Calculated properties

DFT-HSE06 gives MgHg2Te3 (Imm2) a maximum first-shell bond length around mercury of 2.846 Å.